Compound; Case; Method; Remark; Result
SiMeCl3 adsorbed on fluorinated monoclinic HfO2(-111), with 18.3 F per nm²; non-dissociative adsorption, θ = 0.76 nm⁻²; rev-vdW-DF2//r²SCAN+rVV10; "not checked against measurements; the surface is metastable, as it has a lower form"; adsorption energy E_ads (negative = exothermic) -0.41 eV
low-cristobalite SiO₂ (101) facet terminated by single silanols at 4.9/nm²; "W atom (in Cl4W; bonded to 4 Cl, and to O of the surface) of the adsorbed product of the step O-H* + WCl5 → O-WCl4* + HCl, adsorbate coverage of 0.61 per nm²"; PBEsol ΔSCF on r²SCAN+rVV10 geometries; "its lab check passed, but had no case like this; its calibration, in a metal, may not carry over; the product may have lower forms; about the mean of a spin-split line; functionals disagree widely; less sure for a transition metal in a compound"; BE(W 4f7/2) relative to E_vac of the surface prior to adsorption (single-line experimental calibration) 41.04 eV
unfunctionalized a-InGaZnO₄; reaction H2 → H* + H* (dissociative adsorption), A_cell = 1.16 nm²; rev-vdW-DF2//r²SCAN+rVV10; "r2SCAN+rVV10 missed its lab check on barriers; one patch of a glass that a learned potential made"; "activation energy from the adsorbed state 0.19 eV; TS energy relative to isolated reactants 0.03 eV"
a-In–Ga–Zn–O with cation ratio In:Ga:Zn = 5:1:6; Zn atom (bonded to 4 O at 1.90 to 2.06 Å) (the lower in coupling of 2 such), melt-quench model no. 2, without defects; r2SCAN meta-GGA; "such values missed their lab check; a learned potential made the glass"; "⁶⁷Zn quadrupolar coupling constant C_Q -14.2 MHz; quadrupolar asymmetry parameter η_Q 0.45"
otherwise H-covered 4H-SiC(000-1); reaction Cl* + H* → HCl(g) (recombinative desorption) at two neighbouring top atoms (C-Cl and C-H), 0.98 nm² cell; RPBE//r²SCAN+rVV10; "r2SCAN+rVV10 missed its lab check on barriers; the saddle may be that of another motion"; maximum uphill energy along the full pathway through desorption, from any state to any later one 3.09 eV
electron-impact fragmentation of AlF₂Br gas into the cation AlF₂⁺ and the atomic anion Br⁻; -; B2GP-PLYP-D3(BJ)//ωB97X-D3(BJ); not checked against measurements; E_th (thermochemical, 0 K) 9.66 eV
bare molybdenum(110); full inhibitor layer of 2,2,6,6-tetramethyl-3,5-heptanedione (enol) (bound by Hthd → C11H19O2* + ½ H2), inhibitor coverage 1.3 nm⁻² (molecules), 1.54 nm² cell; r²SCAN+rVV10; this method missed its lab check on layers' densities and losses; "mean energy of reaction per molecule -3.82 eV; reaction energy for refilling the vacancy left by the most weakly bound molecule -3.82 eV"
dimerized Si(100)-(2×1) slab with one Si–NH₂ and one Si–H bond per dimer (all Si–NH₂ on the same side of the row); "band of the symmetric N-H stretch of NH2 bonded to Si (the lower in wavenumber of 2 such; one mode per cell) at the reacting site after the step N-H* + MoO2Cl2 → N-MoO2Cl* + HCl, 1.2 nm² per periodic cell"; r²SCAN+rVV10; the product may have lower forms; "harmonic vibrational frequency 3458 cm-1; anharmonic wavenumber estimated from a Morse potential 3299 cm-1; ω_harm (D in place of H) 2500 cm-1"